Relaxed structures from a DFT study of these cases, among others:
- the reaction O(surface) + 2 HF(g) → 2 F(surface) + H2O(g) on a rearranged form of fluorinated β-Ga2O3(010), with terminal F and bridging F, after replacing 0.7 O per nm² by 2 F each
- the reaction O(surface) + F2(g) → 2 F(surface) + 1/2 O2(g) on a rearranged form of fluorinated β-Ga2O3(010), with terminal F and bridging F, after replacing 0.7 O per nm² by 2 F each
- the removal of one surface atom as GaF3(g) on a rearranged form of fluorinated β-Ga2O3(010), with terminal F and bridging F, after replacing 0.7 O per nm² by 2 F each
- the reaction O(surface) + 2 HF(g) → 2 F(surface) + H2O(g) on a rearranged form of fluorinated β-Ga2O3(010), with terminal F and bridging F, after replacing 1.5 O per nm² by 2 F each
- the reaction O(surface) + F2(g) → 2 F(surface) + 1/2 O2(g) on a rearranged form of fluorinated β-Ga2O3(010), with terminal F and bridging F, after replacing 1.5 O per nm² by 2 F each
- the removal of one surface atom as GaF3(g) on a rearranged form of fluorinated β-Ga2O3(010), with terminal F and bridging F, after replacing 1.5 O per nm² by 2 F each
- the reaction O(surface) + 2 HF(g) → 2 F(surface) + H2O(g) on a rearranged form of fluorinated β-Ga2O3(010), with terminal F and bridging F, after replacing 2.2 O per nm² by 2 F each
- the reaction O(surface) + F2(g) → 2 F(surface) + 1/2 O2(g) on a rearranged form of fluorinated β-Ga2O3(010), with terminal F and bridging F, after replacing 2.2 O per nm² by 2 F each

They can include metastable forms and reference structures, such as a clean host or a free molecule. Learned potentials proposed many of the starting structures, and made any amorphous part.

The starting surface (F32Ga48O56), relaxed in r2SCAN+rVV10 with the first 48 atoms held:
136
Lattice="11.595 0 0 -2.9132 11.8541 0 0 0 30" pbc="T T F"
F 0.421 1.846 2.002
F 6.207 1.847 2.006
F 2.45 10.017 2.001
F 8.243 10.016 2
F 1.438 5.93 2.186
F 7.235 5.929 2.186
F 4.337 5.929 2.371
F 10.134 5.93 2.371
Ga 0.072 5.023 3.224
Ga 5.868 5.022 3.224
Ga 2.802 6.839 3.224
Ga 8.6 6.838 3.224
F 1.545 0.019 3.572
F 7.342 0.02 3.572
Ga 1.18 1.976 3.566
Ga 6.975 1.976 3.567
O 1.456 3.825 3.609
F 4.438 3.794 3.647
O 7.253 3.825 3.608
F 10.237 3.793 3.646
O 1.418 8.035 3.608
O 7.216 8.034 3.609
F -1.565 8.067 3.646
F 4.232 8.066 3.645
Ga 1.692 9.885 3.566
Ga 7.489 9.884 3.566
F 1.327 11.842 3.574
F 7.126 11.844 3.573
O 0.003 5.939 4.832
O 2.871 5.923 4.832
O 5.801 5.938 4.832
O 8.669 5.922 4.832
O 2.711 2.022 4.922
O 8.508 2.022 4.923
Ga 2.882 4.02 4.894
Ga 8.68 4.019 4.893
Ga -0.009 7.841 4.893
Ga 5.79 7.84 4.894
O 0.161 9.838 4.921
O 5.959 9.839 4.92
Ga 4.268 1.071 5.055
Ga 10.066 1.071 5.054
O 0.104 1.823 5.086
O 5.9 1.823 5.087
O 2.77 10.037 5.085
O 8.567 10.038 5.085
Ga -1.396 10.79 5.053
Ga 4.402 10.79 5.053
O 4.253 3.992 6.35
O 10.045 3.959 6.318
O -1.373 7.901 6.318
O 4.419 7.869 6.349
Ga 0.03 4.886 6.38
Ga 5.847 4.897 6.377
Ga 2.825 6.964 6.377
Ga 8.642 6.974 6.38
Ga 1.344 1.897 6.543
Ga 7.131 1.856 6.545
O 1.578 3.862 6.456
O 7.397 3.85 6.467
O 1.275 8.01 6.466
O 7.093 7.999 6.456
Ga 1.54 10.005 6.545
Ga 7.328 9.964 6.544
O 10.04 0.03 6.577
O 4.266 0.063 6.59
O -1.368 11.831 6.576
O 4.405 11.797 6.588
Ga 8.952 3.92 7.817
Ga -0.28 7.941 7.817
Ga 3.236 4.062 7.902
O 2.727 5.895 7.894
O 5.946 5.966 7.894
Ga 5.438 7.799 7.9
O 0.157 1.957 8.024
O 5.948 1.981 8.042
O 8.593 2.042 7.969
O 2.837 2.153 8.021
O 8.695 5.88 7.951
O -0.022 5.981 7.951
O 5.836 9.708 8.02
O 0.08 9.819 7.968
O 2.725 9.879 8.041
O 8.516 9.903 8.023
Ga 10.176 1.024 8.129
Ga 4.364 1.061 8.136
Ga -1.502 10.836 8.128
Ga 4.308 10.8 8.135
Ga 1.43 5.947 9.249
Ga 7.243 5.914 9.249
F 1.515 4.008 9.305
F 7.33 3.976 9.264
O 10.034 4.063 9.346
O -1.361 7.798 9.347
F 1.344 7.885 9.264
F 7.159 7.852 9.304
Ga 1.365 2.074 9.549
O 4.231 4.288 9.489
Ga 10.134 5.93 9.519
O 4.443 7.573 9.489
Ga 7.31 9.786 9.549
O 1.471 0.097 9.597
O 7.228 0.055 9.617
Ga 7.17 2.042 9.553
Ga 1.505 9.818 9.553
O 1.446 11.805 9.617
O 7.204 11.763 9.597
F 0.086 5.845 10.572
Ga 4.337 5.931 10.552
F 8.587 6.014 10.572
O -0.024 1.908 10.803
O 2.819 1.945 10.813
O 8.611 1.896 10.767
O 5.783 1.951 10.848
F 6.173 5.803 10.768
F 2.501 6.058 10.767
O 2.892 9.91 10.848
O 5.856 9.915 10.813
O 0.064 9.965 10.767
O 8.699 9.953 10.803
Ga 4.293 3.013 10.855
Ga 10.081 3.003 10.912
Ga 4.381 8.848 10.854
Ga -1.406 8.858 10.913
Ga 2.895 0.013 11.002
Ga 11.592 0.003 11.037
Ga 5.78 11.848 11.001
Ga 5.794 0.004 11.052
F 4.3 4.48 11.98
F 4.374 7.38 11.98
F 10.129 0.048 12.244
F -1.454 11.812 12.244
F 4.34 0.063 12.253
F 10.087 4.096 12.257
F -1.412 7.767 12.26
F 4.335 11.799 12.253

The surface at one coverage (F34Ga48O55), relaxed in r2SCAN+rVV10 with the first 48 atoms held:
137
Lattice="11.595 0 0 -2.9132 11.8541 0 0 0 30" pbc="T T F"
F 0.421 1.846 2.002
F 6.207 1.847 2.006
F 2.45 10.017 2.001
F 8.243 10.016 2
F 1.438 5.93 2.186
F 7.235 5.929 2.186
F 4.337 5.929 2.371
F 10.134 5.93 2.371
Ga 0.072 5.023 3.224
Ga 5.868 5.022 3.224
Ga 2.802 6.839 3.224
Ga 8.6 6.838 3.224
F 1.545 0.019 3.572
F 7.342 0.02 3.572
Ga 1.18 1.976 3.566
Ga 6.975 1.976 3.567
O 1.456 3.825 3.609
F 4.438 3.794 3.647
O 7.253 3.825 3.608
F 10.237 3.793 3.646
O 1.418 8.035 3.608
O 7.216 8.034 3.609
F -1.565 8.067 3.646
F 4.232 8.066 3.645
Ga 1.692 9.885 3.566
Ga 7.489 9.884 3.566
F 1.327 11.842 3.574
F 7.126 11.844 3.573
O 0.003 5.939 4.832
O 2.871 5.923 4.832
O 5.801 5.938 4.832
O 8.669 5.922 4.832
O 2.711 2.022 4.922
O 8.508 2.022 4.923
Ga 2.882 4.02 4.894
Ga 8.68 4.019 4.893
Ga -0.009 7.841 4.893
Ga 5.79 7.84 4.894
O 0.161 9.838 4.921
O 5.959 9.839 4.92
Ga 4.268 1.071 5.055
Ga 10.066 1.071 5.054
O 0.104 1.823 5.086
O 5.9 1.823 5.087
O 2.77 10.037 5.085
O 8.567 10.038 5.085
Ga -1.396 10.79 5.053
Ga 4.402 10.79 5.053
O 10.036 3.956 6.319
O -1.363 7.901 6.316
O 4.245 4 6.357
Ga 0.027 4.873 6.367
Ga 5.837 4.909 6.385
Ga 2.839 6.955 6.383
Ga 8.646 6.986 6.369
O 4.43 7.861 6.358
Ga 7.122 1.85 6.546
O 1.572 3.852 6.457
O 7.383 3.853 6.463
O 1.29 8.008 6.462
O 7.103 8.009 6.458
Ga 1.552 10.011 6.547
O 10.047 0.027 6.57
O 4.268 0.063 6.589
Ga 1.333 1.893 6.55
Ga 7.339 9.966 6.567
O -1.372 11.834 6.571
O 4.403 11.799 6.587
Ga 8.907 3.91 7.793
Ga -0.234 7.949 7.79
Ga 3.229 4.051 7.913
O 2.727 5.887 7.9
O 8.687 5.883 7.935
O -0.016 5.971 7.934
O 5.945 5.978 7.903
Ga 5.45 7.82 7.917
O 5.928 1.987 8.038
O 8.573 2.041 7.966
O 2.838 2.146 8.027
O 5.84 9.716 8.026
O 0.098 9.821 7.958
O 2.741 9.883 8.042
Ga 4.357 1.042 8.146
Ga 10.156 1.004 8.137
O 0.141 1.951 8.051
O 8.54 9.91 8.064
Ga 4.325 10.813 8.143
Ga -1.478 10.858 8.14
F 1.51 3.982 9.302
F 7.323 3.989 9.269
O 10.007 4.067 9.317
Ga 1.431 5.919 9.254
Ga 7.241 5.947 9.255
O -1.353 7.788 9.294
F 1.341 7.874 9.261
F 7.165 7.879 9.306
Ga 10.134 5.928 9.409
Ga 1.368 1.985 9.528
O 4.213 4.278 9.508
O 4.455 7.582 9.507
O 1.507 0.097 9.581
O 7.217 0.071 9.624
Ga 7.126 2.045 9.551
Ga 1.533 9.826 9.553
Ga 7.378 9.871 9.595
O 1.438 11.8 9.631
O 7.142 11.767 9.571
F 0.05 5.837 10.542
F 8.623 6.023 10.549
Ga 4.336 5.932 10.566
O 8.592 1.938 10.771
F -0.046 2.219 10.806
F 6.18 5.803 10.776
F 2.492 6.059 10.775
O 0.07 9.927 10.752
O 2.738 1.934 10.871
O 5.743 1.957 10.854
Ga 4.23 2.996 10.873
Ga 9.925 3.156 10.924
Ga -1.295 8.714 10.889
Ga 4.425 8.864 10.87
O 2.918 9.911 10.854
O 5.915 9.927 10.878
Ga 8.751 0.032 10.953
O 8.699 9.695 10.965
Ga -0.126 11.825 10.989
Ga 5.777 0.006 11.07
F 4.28 4.476 11.989
F 4.389 7.385 11.989
F 4.279 0.042 12.225
F 4.367 11.831 12.218
F 10.132 0.085 12.316
F 10.052 4.115 12.348
F -1.253 7.754 12.332
F -1.466 11.674 12.389
Ga 8.557 10.683 12.488
F 8.394 10.02 14.06

The surface at one coverage (F36Ga48O54), relaxed in r2SCAN+rVV10 with the first 48 atoms held:
138
Lattice="11.595 0 0 -2.9132 11.8541 0 0 0 30" pbc="T T F"
F 0.421 1.846 2.002
F 6.207 1.847 2.006
F 2.45 10.017 2.001
F 8.243 10.016 2
F 1.438 5.93 2.186
F 7.235 5.929 2.186
F 4.337 5.929 2.371
F 10.134 5.93 2.371
Ga 0.072 5.023 3.224
Ga 5.868 5.022 3.224
Ga 2.802 6.839 3.224
Ga 8.6 6.838 3.224
F 1.545 0.019 3.572
F 7.342 0.02 3.572
Ga 1.18 1.976 3.566
Ga 6.975 1.976 3.567
O 1.456 3.825 3.609
F 4.438 3.794 3.647
O 7.253 3.825 3.608
F 10.237 3.793 3.646
O 1.418 8.035 3.608
O 7.216 8.034 3.609
F -1.565 8.067 3.646
F 4.232 8.066 3.645
Ga 1.692 9.885 3.566
Ga 7.489 9.884 3.566
F 1.327 11.842 3.574
F 7.126 11.844 3.573
O 0.003 5.939 4.832
O 2.871 5.923 4.832
O 5.801 5.938 4.832
O 8.669 5.922 4.832
O 2.711 2.022 4.922
O 8.508 2.022 4.923
Ga 2.882 4.02 4.894
Ga 8.68 4.019 4.893
Ga -0.009 7.841 4.893
Ga 5.79 7.84 4.894
O 0.161 9.838 4.921
O 5.959 9.839 4.92
Ga 4.268 1.071 5.055
Ga 10.066 1.071 5.054
O 0.104 1.823 5.086
O 5.9 1.823 5.087
O 2.77 10.037 5.085
O 8.567 10.038 5.085
Ga -1.396 10.79 5.053
Ga 4.402 10.79 5.053
O 4.238 3.962 6.326
O 4.439 7.899 6.334
O 10.036 4 6.354
Ga 0.038 4.907 6.384
Ga 5.814 4.895 6.387
Ga 2.854 6.975 6.38
Ga 8.626 6.977 6.369
O -1.369 7.865 6.366
O 1.311 7.99 6.444
Ga 1.314 1.853 6.548
Ga 7.137 1.893 6.542
O 1.581 3.844 6.465
O 7.366 3.869 6.463
O 7.077 8.024 6.47
Ga 1.543 9.945 6.543
O 4.246 0.016 6.567
O 10.065 0.055 6.579
Ga 7.345 10.005 6.551
O -1.393 11.805 6.573
O 4.436 11.832 6.577
Ga 3.127 3.892 7.82
Ga 5.533 7.972 7.838
Ga 8.973 4.075 7.876
O 2.905 5.867 7.948
O 8.509 5.925 7.894
O 0.14 5.974 7.902
Ga -0.385 7.804 7.948
O 5.932 1.946 8.012
O 2.783 2.017 7.952
O 8.607 2.158 8.029
O 5.771 5.997 7.962
O 0.072 9.697 7.987
O 5.892 9.829 8.01
O 2.735 9.91 8.031
O 8.585 9.877 8.025
Ga 4.362 0.995 8.124
Ga 10.12 1.032 8.139
O 0.109 1.966 8.065
Ga -1.426 10.817 8.131
Ga 4.308 10.851 8.138
F 1.545 3.934 9.223
Ga 1.456 5.89 9.239
O 4.228 4.022 9.341
F 7.285 4.025 9.296
Ga 7.231 5.998 9.265
F 1.375 7.841 9.318
F 7.113 7.946 9.283
O 4.42 7.783 9.358
Ga 1.362 1.923 9.511
Ga 7.092 2.086 9.536
O 9.983 4.333 9.46
Ga 4.347 5.886 9.474
Ga 1.472 9.809 9.523
O 1.439 0.036 9.574
O 7.26 0.09 9.632
O -1.327 7.619 9.567
Ga 7.502 9.921 9.553
O 1.401 11.771 9.605
O 7.092 11.762 9.571
Ga -1.441 5.957 10.51
F 5.868 5.859 10.569
F 2.817 6.025 10.563
F 0.395 5.677 10.73
O 2.719 1.882 10.8
O 5.736 1.91 10.819
O 8.564 2.019 10.822
F -0.06 2.254 10.826
F 8.298 6.067 10.764
O 0.025 9.917 10.751
O 2.866 9.933 10.809
F 5.807 9.88 10.797
Ga 4.208 2.969 10.921
Ga 9.94 3.151 10.855
Ga 4.216 8.737 10.92
Ga 5.748 0.003 11.044
Ga 8.754 0.151 10.974
O 8.565 9.644 11.033
Ga -0.186 11.807 11.017
Ga -1.346 8.764 11.139
F 10.054 4.499 12.028
F -1.301 7.11 12.015
F 4.254 0.034 12.209
F 4.223 4.082 12.248
F 4.388 11.764 12.176
F 7.191 11.838 12.222
F 1.297 0.038 12.299
F 4.514 7.846 12.358
Ga 8.657 10.597 12.678
F -1.458 9.427 12.938
F 7.972 10.43 14.25

The surface at one coverage (F36Ga48O54), relaxed in r2SCAN+rVV10 with the first 48 atoms held:
138
Lattice="11.595 0 0 -2.9132 11.8541 0 0 0 30" pbc="T T F"
F 0.421 1.846 2.002
F 6.207 1.847 2.006
F 2.45 10.017 2.001
F 8.243 10.016 2
F 1.438 5.93 2.186
F 7.235 5.929 2.186
F 4.337 5.929 2.371
F 10.134 5.93 2.371
Ga 0.072 5.023 3.224
Ga 5.868 5.022 3.224
Ga 2.802 6.839 3.224
Ga 8.6 6.838 3.224
F 1.545 0.019 3.572
F 7.342 0.02 3.572
Ga 1.18 1.976 3.566
Ga 6.975 1.976 3.567
O 1.456 3.825 3.609
F 4.438 3.794 3.647
O 7.253 3.825 3.608
F 10.237 3.793 3.646
O 1.418 8.035 3.608
O 7.216 8.034 3.609
F -1.565 8.067 3.646
F 4.232 8.066 3.645
Ga 1.692 9.885 3.566
Ga 7.489 9.884 3.566
F 1.327 11.842 3.574
F 7.126 11.844 3.573
O 0.003 5.939 4.832
O 2.871 5.923 4.832
O 5.801 5.938 4.832
O 8.669 5.922 4.832
O 2.711 2.022 4.922
O 8.508 2.022 4.923
Ga 2.882 4.02 4.894
Ga 8.68 4.019 4.893
Ga -0.009 7.841 4.893
Ga 5.79 7.84 4.894
O 0.161 9.838 4.921
O 5.959 9.839 4.92
Ga 4.268 1.071 5.055
Ga 10.066 1.071 5.054
O 0.104 1.823 5.086
O 5.9 1.823 5.087
O 2.77 10.037 5.085
O 8.567 10.038 5.085
Ga -1.396 10.79 5.053
Ga 4.402 10.79 5.053
O 1.502 3.858 6.428
O 7.299 3.858 6.428
O 4.14 3.977 6.382
O 9.938 3.977 6.382
Ga -0.063 4.885 6.406
Ga 5.734 4.885 6.406
Ga 2.935 6.963 6.41
Ga 8.732 6.962 6.409
O -1.279 7.888 6.379
O 4.519 7.888 6.378
O 1.373 7.995 6.443
O 7.17 7.995 6.443
Ga 1.313 1.843 6.546
Ga 7.111 1.842 6.546
Ga 1.547 10.03 6.519
Ga 7.345 10.03 6.519
O 4.267 0.073 6.59
O 10.065 0.073 6.589
O -1.383 11.801 6.578
O 4.415 11.801 6.577
Ga 2.901 3.987 7.842
Ga 8.698 3.986 7.841
Ga -0.032 7.87 7.817
Ga 5.766 7.87 7.818
O 0.109 9.823 7.923
O 5.906 9.823 7.923
O 2.768 2.033 7.99
O 8.566 2.033 7.99
O -0.039 5.943 7.985
O 2.894 5.946 8.011
O 5.759 5.944 7.985
O 8.691 5.946 8.01
O 2.756 9.912 8.005
O 8.554 9.912 8.005
O 0.148 1.92 8.058
O 5.945 1.919 8.059
Ga -1.461 10.808 8.136
Ga 4.337 10.808 8.136
Ga 4.346 1.072 8.152
Ga 10.144 1.072 8.152
F 4.325 4.021 9.19
F 10.122 4.02 9.19
O 1.616 4.007 9.258
O 7.414 4.007 9.258
F -1.437 7.906 9.266
F 4.36 7.906 9.265
O 1.182 7.873 9.365
O 6.979 7.873 9.365
Ga 1.536 9.747 9.428
Ga 7.333 9.747 9.429
Ga 1.384 2.201 9.509
Ga 7.181 2.201 9.509
Ga 1.359 5.836 9.529
Ga 7.157 5.836 9.529
Ga 4.279 5.883 9.478
Ga 10.077 5.883 9.478
O 1.436 0.041 9.638
O 7.233 0.041 9.638
O 1.43 11.796 9.634
O 7.228 11.796 9.634
O 2.853 6.007 10.69
O 8.65 6.007 10.69
O -0.124 6.122 10.702
O 5.673 6.122 10.702
F 2.743 1.792 10.815
F 8.54 1.792 10.815
O 0.15 9.826 10.756
O 5.948 9.826 10.756
F 2.869 9.955 10.805
F 8.666 9.955 10.805
F 0.079 1.904 10.864
F 5.876 1.904 10.864
Ga 5.78 0.01 10.993
Ga 11.577 0.011 10.993
Ga -0.02 7.997 10.992
Ga 5.779 7.997 10.993
Ga -0.052 11.69 10.985
Ga 5.745 11.69 10.985
F 4.333 0.039 12.196
F 10.131 0.039 12.196
F -1.493 7.992 12.213
F 4.305 7.992 12.213
F -1.502 11.742 12.219
F 4.295 11.741 12.219
Ga 2.903 6.773 12.305
Ga 8.701 6.772 12.306
F 1.381 7.83 12.322
F 7.179 7.829 12.323
F 3.022 5.966 13.814
F 8.821 5.964 13.814

The surface at one coverage (F36Ga48O54), relaxed in r2SCAN+rVV10 with the first 48 atoms held:
138
Lattice="11.595 0 0 -2.9132 11.8541 0 0 0 30" pbc="T T F"
F 0.421 1.846 2.002
F 6.207 1.847 2.006
F 2.45 10.017 2.001
F 8.243 10.016 2
F 1.438 5.93 2.186
F 7.235 5.929 2.186
F 4.337 5.929 2.371
F 10.134 5.93 2.371
Ga 0.072 5.023 3.224
Ga 5.868 5.022 3.224
Ga 2.802 6.839 3.224
Ga 8.6 6.838 3.224
F 1.545 0.019 3.572
F 7.342 0.02 3.572
Ga 1.18 1.976 3.566
Ga 6.975 1.976 3.567
O 1.456 3.825 3.609
F 4.438 3.794 3.647
O 7.253 3.825 3.608
F 10.237 3.793 3.646
O 1.418 8.035 3.608
O 7.216 8.034 3.609
F -1.565 8.067 3.646
F 4.232 8.066 3.645
Ga 1.692 9.885 3.566
Ga 7.489 9.884 3.566
F 1.327 11.842 3.574
F 7.126 11.844 3.573
O 0.003 5.939 4.832
O 2.871 5.923 4.832
O 5.801 5.938 4.832
O 8.669 5.922 4.832
O 2.711 2.022 4.922
O 8.508 2.022 4.923
Ga 2.882 4.02 4.894
Ga 8.68 4.019 4.893
Ga -0.009 7.841 4.893
Ga 5.79 7.84 4.894
O 0.161 9.838 4.921
O 5.959 9.839 4.92
Ga 4.268 1.071 5.055
Ga 10.066 1.071 5.054
O 0.104 1.823 5.086
O 5.9 1.823 5.087
O 2.77 10.037 5.085
O 8.567 10.038 5.085
Ga -1.396 10.79 5.053
Ga 4.402 10.79 5.053
O 4.47 7.899 6.34
O 1.523 3.862 6.423
O 7.325 3.861 6.427
O 4.168 3.982 6.37
O 9.971 3.994 6.371
Ga -0.029 4.904 6.419
Ga 5.759 4.885 6.397
Ga 2.886 6.963 6.406
Ga 8.692 6.971 6.398
O -1.317 7.89 6.351
Ga 7.126 1.85 6.536
Ga 1.327 1.853 6.538
O 1.329 8.007 6.471
O 7.129 8.01 6.474
Ga 1.56 10.016 6.542
Ga 7.363 10.019 6.547
O 4.273 0.059 6.583
O 10.066 0.056 6.583
O -1.378 11.802 6.574
O 4.426 11.803 6.573
Ga 2.951 3.971 7.837
Ga 8.768 3.953 7.835
Ga -0.152 7.906 7.836
Ga 5.627 7.926 7.814
O 0.147 1.924 8.037
O 5.957 1.934 8.037
O 2.796 2.025 7.958
O 8.599 2.019 7.966
O 2.878 5.935 7.986
O 8.679 5.936 7.989
O 0.031 5.974 8.007
O 5.82 5.986 7.967
O 0.125 9.823 7.985
O 5.926 9.825 7.998
O 2.755 9.93 8.033
O 8.545 9.932 8.046
Ga 10.165 1.042 8.15
Ga 4.369 1.066 8.138
Ga -1.459 10.839 8.138
Ga 4.337 10.845 8.139
O 1.657 3.943 9.227
O 7.47 3.967 9.239
F 4.373 4.108 9.161
F 10.135 4.095 9.185
F 7.169 7.836 9.296
O -1.375 7.865 9.295
F 1.354 7.874 9.291
O 4.484 7.855 9.314
Ga 7.196 5.764 9.369
Ga 4.263 5.996 9.441
Ga 1.378 2.159 9.496
Ga 7.189 2.174 9.496
Ga -1.47 5.987 9.46
Ga 1.546 9.796 9.53
O 1.482 0.099 9.627
O 7.293 0.104 9.625
Ga 1.385 5.714 9.571
Ga 7.346 9.774 9.552
O 1.471 11.84 9.645
O 7.267 11.809 9.659
F 5.8 5.863 10.61
F 8.607 6.045 10.613
O -0.082 5.857 10.704
O 2.882 6.013 10.673
F 2.791 1.885 10.805
F 8.6 1.876 10.8
Ga -1.354 8.881 10.825
Ga 4.408 8.879 10.838
O 2.916 9.937 10.822
O 5.908 9.918 10.818
O 0.117 9.955 10.786
F 0.109 1.869 10.874
F 5.92 1.888 10.869
O 8.718 9.898 10.857
Ga -2.863 11.804 11.042
Ga 0.03 11.846 10.998
Ga 2.931 11.826 11.028
Ga 5.823 11.828 11.004
F 4.39 0.118 12.221
F 10.185 0.094 12.228
F -1.406 11.813 12.246
F 4.386 11.819 12.244
F -1.183 7.787 12.264
F 4.145 7.79 12.266
Ga -0.03 6.158 12.514
Ga 2.922 6.193 12.494
F 1.457 4.969 12.745
F 1.44 7.38 12.742
F 3.975 5.578 13.707
F -1.067 5.581 13.759

The surface at one coverage (F38Ga48O53), relaxed in r2SCAN+rVV10 with the first 48 atoms held:
139
Lattice="11.595 0 0 -2.9132 11.8541 0 0 0 30" pbc="T T F"
F 0.421 1.846 2.002
F 6.207 1.847 2.006
F 2.45 10.017 2.001
F 8.243 10.016 2
F 1.438 5.93 2.186
F 7.235 5.929 2.186
F 4.337 5.929 2.371
F 10.134 5.93 2.371
Ga 0.072 5.023 3.224
Ga 5.868 5.022 3.224
Ga 2.802 6.839 3.224
Ga 8.6 6.838 3.224
F 1.545 0.019 3.572
F 7.342 0.02 3.572
Ga 1.18 1.976 3.566
Ga 6.975 1.976 3.567
O 1.456 3.825 3.609
F 4.438 3.794 3.647
O 7.253 3.825 3.608
F 10.237 3.793 3.646
O 1.418 8.035 3.608
O 7.216 8.034 3.609
F -1.565 8.067 3.646
F 4.232 8.066 3.645
Ga 1.692 9.885 3.566
Ga 7.489 9.884 3.566
F 1.327 11.842 3.574
F 7.126 11.844 3.573
O 0.003 5.939 4.832
O 2.871 5.923 4.832
O 5.801 5.938 4.832
O 8.669 5.922 4.832
O 2.711 2.022 4.922
O 8.508 2.022 4.923
Ga 2.882 4.02 4.894
Ga 8.68 4.019 4.893
Ga -0.009 7.841 4.893
Ga 5.79 7.84 4.894
O 0.161 9.838 4.921
O 5.959 9.839 4.92
Ga 4.268 1.071 5.055
Ga 10.066 1.071 5.054
O 0.104 1.823 5.086
O 5.9 1.823 5.087
O 2.77 10.037 5.085
O 8.567 10.038 5.085
Ga -1.396 10.79 5.053
Ga 4.402 10.79 5.053
Ga 5.772 4.795 6.294
Ga 2.907 6.998 6.332
Ga 8.701 7.019 6.318
O 4.166 3.97 6.407
O 9.935 3.995 6.391
Ga -0.029 4.844 6.352
O -1.283 7.882 6.375
O 4.515 7.884 6.379
Ga 1.355 1.883 6.526
Ga 7.147 1.852 6.529
O 1.561 3.858 6.463
O 7.34 3.858 6.466
O 1.332 7.99 6.464
O 7.115 8.018 6.467
Ga 1.514 10 6.527
Ga 7.338 10.022 6.545
O 4.251 0.064 6.59
O 10.064 0.069 6.588
O -1.391 11.81 6.593
O 4.415 11.801 6.579
F 5.799 5.902 7.796
O 8.606 2.081 7.947
Ga 8.754 4.114 7.933
O 0.024 5.84 7.92
O 2.868 5.972 7.882
O 8.55 6.009 7.857
Ga -0.126 7.744 7.905
Ga 5.676 7.86 7.895
O 0.087 9.775 7.945
O 0.146 2.008 8.011
O 5.948 1.965 8.01
O 2.809 2.102 8.01
Ga 3.099 4.087 8.002
O 5.88 9.831 7.987
O 2.732 9.884 8.006
O 8.526 9.879 8.037
Ga 4.371 1.08 8.143
Ga 10.169 1.081 8.149
Ga -1.481 10.769 8.142
Ga 4.302 10.812 8.15
O 4.416 7.869 9.34
Ga 7.313 1.943 9.4
Ga 1.406 2.023 9.421
O 9.941 4.08 9.427
Ga 2.834 6.991 9.4
Ga 8.583 6.998 9.397
O -1.407 7.86 9.36
O 7.022 7.963 9.43
Ga 1.474 9.828 9.429
O 1.588 3.937 9.512
O 7.333 3.87 9.496
Ga -0.03 4.866 9.517
O 1.255 7.916 9.452
Ga 7.219 9.936 9.488
O 1.494 0.065 9.622
O 7.192 0.064 9.601
O 4.202 4.053 9.59
O 1.435 11.824 9.636
O 7.317 11.835 9.598
Ga 5.817 4.212 10.615
F 0.101 1.923 10.82
F 2.818 1.881 10.804
F 5.91 1.929 10.825
F 8.63 2.046 10.789
F 5.895 6.07 10.838
O 0.172 9.853 10.795
F 2.887 9.944 10.785
F 8.654 10.013 10.828
F 2.868 6.034 10.946
F 8.618 5.979 10.886
F 0.07 6.099 10.86
Ga 5.491 7.923 10.864
Ga -0.373 8.069 10.902
Ga 11.481 0.068 11.023
Ga 8.816 3.965 11.017
O 5.997 9.73 10.956
Ga -0.03 11.69 11.03
Ga 2.978 11.835 10.979
Ga 2.969 4.069 11.06
F 4.581 4.003 12.043
F 7.174 4.035 11.972
F 4.404 0.082 12.158
F 10.097 4.017 12.194
F -1.509 11.842 12.18
F 1.765 3.889 12.288
F 4.274 11.702 12.345
F -1.172 7.914 12.426
F 4.668 7.947 12.409
F 7.26 11.842 12.364
Ga 5.808 10.643 12.496
F 5.871 10.14 14.127
